Crystal & Space group & Case & Theory & Result \\
\hline
CaTa2N4 & Cmcm & - & DD-r2SCANH with spin-orbit coupling & excess of the least direct gap over the band gap by DD-r2SCANH 0.48 eV \\
orthorhombic Ge4La3Pd4 & #71 & - & r2SCAN meta-GGA & bulk modulus 101 GPa \\
cubic Al8As7Bi & #216 & - & r2SCAN meta-GGA & density 4.12 g/cm³; energy above competing phases 36 meV/atom; cohesive energy 3.71 eV/atom \\
rhombohedral NTi3 & #167 & - & r2SCAN meta-GGA & width of the hyperbolic range of photon energy 0.00 eV; chroma C* 6; lightness L* 78.1; redness a* -3; yellowness b* 5; least plasma energy over polarisations 2.40 eV \\
YBi12O20 & I23 & - & r2SCAN, for the best-conducting or the mean polarisation & energy of the lowest plasmon for the best-conducting or the mean polarisation 0.48 eV \\
Na8Ag3 & R-3m & - & r2SCAN+rVV10 & ratio of the second-greatest to the greatest of the three principal plasma energies 0.98; share of sunlight that a flat surface absorbs 15 %; transmittance of daylight through a film 10 nm thick 58 %; plasmonic quality −ε1/ε2 at 633 nm 2.99; reflectance at 633 nm 85 %; contrast of the reflectance between polarisations at 633 nm 5 points \\
monoclinic GeSc2Te4 & #12 & - & r2SCAN+rVV10 & net magnetic moment 0.00 μB/atom \\
orthorhombic ordered Mg0.75Hg0.25S & #31 & - & r2SCAN meta-GGA & volume 23.5 Å³/atom \\
monoclinic F16Mn7 & #12 & - & r2SCAN+U & bulk modulus 80 GPa \\
monoclinic La2O6PdZn & #14 & temperature: 300 & HSE06 hybrid DFT & lattice thermal conductivity in its best direction at 300 K by the Boltzmann equation in HSE06 4.38 W/(m K); mean lattice thermal conductivity with one isotope of each element at 300 K by the Boltzmann equation in HSE06 3.90 W/(m K); share of the heat-carrying phonons' scattering that is by four-phonon collisions at 300 K by the Boltzmann equation in HSE06 5.7 %; free path beyond which half of the heat is carried at 300 K by the Boltzmann equation in HSE06 34.7 nm; lattice thermal conductivity along a at 300 K by the Boltzmann equation in HSE06 4.13 W/(m K); lattice thermal conductivity along b at 300 K by the Boltzmann equation in HSE06 3.27 W/(m K) \\
YHf3N4 & P63/mmc & - & r2SCAN, with independent particles & film's extinction coefficient k at 365 nm 0.70; film's refractive index n at 365 nm 1.62 \\
rhombohedral Gd3Pd4 & #148 & - & r2SCAN meta-GGA & density 10.11 g/cm³; energy above competing phases -3 meV/atom; cohesive energy 4.93 eV/atom; states at Fermi level 0.45 per eV per atom \\